Simulation summary

1. purple plague (AuAl₂) in Fm3̄m, no. 225, +1% uniaxial strain along [110]: r2SCAN density of electronic states g(E) within roughly 0.2 eV on either side of the Fermi level 0.294 states/eV per atom, ⟨v_F⟩ 11.18 10⁵ m/s, ΔE vs. the undeformed cell 0.554 meV per atom, applied uniaxial stress (σ > 0 for tension) 1.075 GPa
2. Ba₅AuZn₄ in P4/mmm, no. 123, +1.5% uniaxial strain along [100], other dimensions held: HSE06 density of electronic states g(E) within roughly 0.2 eV on either side of the Fermi level 0.815 states/eV per atom, ΔE vs. the undeformed cell 1.084 meV per atom, applied uniaxial stress (σ > 0 for tension) 0.575 GPa
3. anti-CdI2-type Ti₂O, -1% uniaxial strain along [1-100]: CHGNet 0.3.0 (machine-learned potential) ΔE vs. the undeformed cell 0.257 meV per atom, applied uniaxial stress (σ > 0 for tension) -0.616 GPa
4. Sn3NbN in Pm-3m: PBEsol volume per atom 18.9 Å³ per atom